trigonal Ce2AsON (P3m1, #156) by r²SCAN -> lattice thermal conductivity anisotropy κ_max/κ_min at 300 K (r2SCAN) 1.2, lattice thermal conductivity along the least conductive direction at 300 K (r2SCAN) 9.31 W/(m·K), mean ratio of phonon line width to phonon frequency at 300 K (DFT-BTE, r2SCAN) 1.5 %, lattice thermal conductivity along the most conductive direction at 300 K (BTE, r2SCAN) 11.41 W/(m·K), phonon mean free path at which the normalized cumulative κL reaches 0.5 (BTE with r2SCAN, T = 300 K) 37.3 nm, mean κ_lat at 300 K with no phonon–isotope scattering (r2SCAN phonon BTE) 10.73 W/(m·K)
rhombohedral GaCrO3 (R3c, #161) by r2SCAN+U+rVV10 -> largest atomic magnetic moment 2.46 μB, net magnetization 0.72 T, E(lowest non-FM order) − E(FM) 6 meV per magnetic atom
LiAlO2 (I41/amd) by r²SCAN (remark: without LO-TO splitting) -> ω_max(Γ) 652 cm⁻¹
tetragonal Ba5Nb2Pd4 (P4/mmm, #123), wavelength: 633, thickness: 10 by GGA-PBEsol -> lowest plasma energy ħω_p over all polarisations 1.41 eV, second-largest principal plasma energy ħω_p as a fraction of the largest 1, 633 nm reflectivity 57 %, LSPR quality factor −ε′/ε″ (λ = 633 nm) 0.40, CIE L* 78, colour coordinate a* 2
tetragonal Na2BaP2 (I4/mmm, #139) by r²SCAN -> smallest principal effective mass of holes 0.39 m_e, mh* along the heaviest direction 3.22 m_e, DOS effective mass md* for holes 2.33 m_e, splitting between the top two valence bands at the VBM 1.29 eV, minimum energy spacing between the highest and second-highest valence bands near the band edge 0.93 eV, magnitude of the exchange splitting of the valence band edge 0.00 eV
BaMo2As2 (P-6m2) by r2SCAN+rVV10 -> magnetization M 0.00 μB/atom
KTh2Sb4Te2 (I4/mmm) by r2SCAN+rVV10 -> magnetization M 0.00 μB/atom
orthorhombic ZnAs2O3Cl2 (Pnma, #62) by r2SCAN+D4 (remark: without LO-TO splitting) -> ω_max(Γ) 859 cm⁻¹
tetragonal LiSc2TcAg2 (P4/mmm, #123) by GGA-PBEsol -> crystal density 6.71 g/cm3, density of states at the Fermi level 0.55 per eV per atom
cubic KLiBaZnF6 (F-43m, #216) by HSE -> computed band-gap energy 8.29 eV
monoclinic SrCa3N2Br2 (Pm, #6) by HSE -> computed band-gap energy 3.31 eV
cubic Mg2ZnTe (Fm-3m, #225) by r2SCAN+rVV10 -> crystal density 4.45 g/cm3, E_compound − E_competing phases 569 meV/atom, cohesive energy Ec 1.96 eV atom⁻¹, density of states at the Fermi level 0.43 per eV per atom
vacancy-ordered double perovskite Cs2SnCl6 (Fm-3m, #225) by r2SCAN+rVV10 with independent particles and HSE06's gap, at long wavelengths -> long-wavelength birefringence in the independent-particle approximation 0.000, n(0) (IPA) 1.75 [measured: refractive index = 1.647 (at 589 nm)]
alpha-V3S by r2SCAN+rVV10 -> heat of formation -0.65 eV atom⁻¹
rhombohedral ZrVO3(PO4) (R-3, #148) by r²SCAN -> atomic volume 15.4 Å³ per atom
hexagonal TiNbC2 (P63/mmc, #194) by GGA-PBEsol -> magnetization M 0.00 μB/atom
Na5NTe (P4/mmm) by r²SCAN -> crystal density 2.15 g/cm3, E_compound − E_competing phases 204 meV/atom, cohesive energy Ec 2.09 eV atom⁻¹, density of states at the Fermi level 0.03 per eV per atom
monoclinic Li3PO2S2 (P21/c, #14), gap: G0W0 by G0W0@r2SCAN -> computed G0W0 direct quasiparticle gap 6.31 eV
cinnabar-type HgSe (P3221, #154) by optB86b-vdW -> heat of formation -0.16 eV atom⁻¹ [measured: HgSe (sphalerite, F-43m): formation enthalpy = -58.6 kJ/mol]
rhombohedral Pb3SnS4 (R3m, #160) by r²SCAN -> magnetization M 0.00 μB/atom
cubic Nb6AlTe (Pm-3, #200) by r²SCAN -> ρph(300 K) along the best-conducting direction (r2SCAN) 189.02 μΩ·cm, resistivity ratio of the least conductive to the most conductive direction at the r2SCAN level 1, r2SCAN electron-phonon resistivity at 77 K in the Ziman approximation 26.94 μΩ·cm, r2SCAN relative temperature coefficient of the electron-phonon resistivity, d(ln ρ)/dT, at 300 K 0.366 % per K, Drude relaxation time at 300 K (r2SCAN) 3.0 fs, plasma energy ħω_p (r2SCAN) 2.94 eV
hexagonal Li5Ir2PdPt2 (P-6m2, #187) by r2SCAN+rVV10 -> transport spin polarization (negative if minority spins dominate) 0.0 %, root-mean-square Fermi speed ⟨v_F²⟩^(1/2) 7.28 10⁵ m/s, lowest plasma frequency ωp along any direction 0.47 eV, resistivity–mean free path product 9.6 10⁻¹⁶ Ω m², resistivity–mean free path product along the most favorable axis 6.4 10⁻¹⁶ Ω m², resistivity scaling figure of merit ρ0 × λ (worst axis) 624.2 10⁻¹⁶ Ω m²
TiNiB (Cmcm), compare: mixture by PBE against the same mixture -> energy above the competing phase assemblage with the Perdew-Burke-Ernzerhof functional 65 meV/atom
BiTh2AsN2 (Amm2) by r2SCAN+rVV10 -> atomic volume 22.6 Å³ per atom